{"formula": "Zr3Ti3NiSb2", "sg": "P-62m", "xc": "DFT (r2SCAN)", "density of states at the Fermi level [per eV per atom]": 0.56}
{"formula": "Sc3Hf4ZrN8", "sg": "R-3m", "xc": "DFT (r2SCAN)", "density of states at the Fermi level [per eV per atom]": 0.24}
{"formula": "Au3Sb", "sg": "Pnma", "xc": "DFT (r2SCAN)", "density of states at the Fermi level [per eV per atom]": 0.31}
{"formula": "CuAu3Zn8", "sg": "Fmmm", "xc": "DFT (r2SCAN)", "density of states at the Fermi level [per eV per atom]": 0.31}
{"formula": "Mn2GaS4", "sg": "Fd-3m", "xc": "DFT (r2SCAN)", "density of states at the Fermi level [per eV per atom]": 0.33}
{"formula": "Mn2Pd5Au5", "sg": "C2/m", "xc": "DFT (r2SCAN)", "density of states at the Fermi level [per eV per atom]": 0.29}
{"formula": "Rb2CuCrS4", "sg": "Fddd", "xc": "r2SCAN+rVV10", "density of states at the Fermi level [per eV per atom]": 0.49}
{"formula": "VPd6Pt2", "sg": "Fmmm", "xc": "DFT (r2SCAN)", "density of states at the Fermi level [per eV per atom]": 0.98}
{"formula": "ZrTaMoIr", "sg": "F-43m", "xc": "DFT (r2SCAN)", "density of states at the Fermi level [per eV per atom]": 0.26}
{"formula": "MgZn3", "sg": "R-3m", "xc": "DFT (r2SCAN)", "density of states at the Fermi level [per eV per atom]": 0.25}
{"formula": "Sr3CuGe3", "sg": "C2/m", "xc": "DFT (r2SCAN)", "density of states at the Fermi level [per eV per atom]": 0.33}
{"formula": "Mn8O13F3", "sg": "P1", "xc": "r2SCAN+U", "density of states at the Fermi level [per eV per atom]": 0.051}
{"formula": "MgCrV3S8", "sg": "R3m", "xc": "DFT (r2SCAN)", "density of states at the Fermi level [per eV per atom]": 0.45}
{"formula": "YRu2Si2", "sg": "I4/mmm", "xc": "DFT (r2SCAN)", "density of states at the Fermi level [per eV per atom]": 0.42}
{"formula": "Y3Ru2Au", "sg": "P4/mmm", "xc": "DFT (r2SCAN)", "density of states at the Fermi level [per eV per atom]": 0.49}
{"formula": "La3PtN", "sg": "Pnma", "xc": "DFT (r2SCAN)", "density of states at the Fermi level [per eV per atom]": 0.84}
{"formula": "CrAm6Si2S14", "sg": "P3", "xc": "DFT (r2SCAN)", "density of states at the Fermi level [per eV per atom]": 0.46}
{"formula": "BaNi3Au2", "sg": "P6/mmm", "xc": "DFT (r2SCAN)", "density of states at the Fermi level [per eV per atom]": 0.70}
{"formula": "ScPd2Si2", "sg": "P4/nmm", "xc": "DFT (r2SCAN)", "density of states at the Fermi level [per eV per atom]": 0.51}
{"formula": "Mg3IrBi", "sg": "Pmma", "xc": "DFT (r2SCAN)", "density of states at the Fermi level [per eV per atom]": 0.28}
{"formula": "MgCuAu3", "sg": "C2/c", "xc": "DFT (r2SCAN)", "density of states at the Fermi level [per eV per atom]": 0.27}
{"formula": "YPd2GeSi", "sg": "P4/nmm", "xc": "DFT (r2SCAN)", "density of states at the Fermi level [per eV per atom]": 0.49}
{"formula": "Hf2Ni3Al9", "sg": "C2/c", "xc": "DFT (r2SCAN)", "density of states at the Fermi level [per eV per atom]": 0.36}
{"formula": "Fe2TaS3", "sg": "P21/m", "xc": "r2SCAN+rVV10", "density of states at the Fermi level [per eV per atom]": 0.22}